Calculated properties

Q: What does r2SCAN+rVV10 give for Ba3YAs3 (space group P2_1/c, no. 14)?
A: The m_e* (DOS) is 2.3 m_e, the CB effective density of states at room temperature is 8.6e+19 cm⁻³, the CB1–CB2 separation is 0.00 eV, the effective mass (holes) is 2.9 m_e, the valence-band density-of-states effective mass is 4.4 m_e and the VB effective density of states at room temperature is 2.3e+20 cm⁻³.

Task: estimate the DFT-r2SCAN result for Ca10(PO4)6Se (space group P-3, no. 147).
Answer: m_e* (DOS) 0.93 m_e, CB effective density of states at room temperature 2.3e+19 cm⁻³, CB1–CB2 separation 1.21 eV, effective mass (holes) 16 m_e, valence-band density-of-states effective mass 17 m_e and VB effective density of states at room temperature 1.8e+21 cm⁻³

Q: What does r2SCAN+U+rVV10 give for Tl5CrBr8 (space group Cmmm, no. 65)?
A: The m_e* (DOS) is 9.1 m_e, the CB effective density of states at room temperature is 6.9e+20 cm⁻³, the gap to the next-higher conduction band in the same spin channel is 0.02 eV, the effective mass (holes) is 1.2 m_e, the valence-band density-of-states effective mass is 2.3 m_e and the VB effective density of states at room temperature is 9e+19 cm⁻³.

Task: estimate the r2SCAN+rVV10 result for CsGd2CuSeS3 (space group Cmcm, no. 63).
Answer: m_e* (DOS) 0.84 m_e, CB effective density of states at room temperature 1.9e+19 cm⁻³, gap to the next-higher conduction band in the same spin channel 0.00 eV, effective mass (holes) 2.5 m_e, valence-band density-of-states effective mass 4.0 m_e and VB effective density of states at room temperature 2e+20 cm⁻³